r2SCAN gives SrScSi4N7 (P63mc, no. 186) a static k value of 14.2.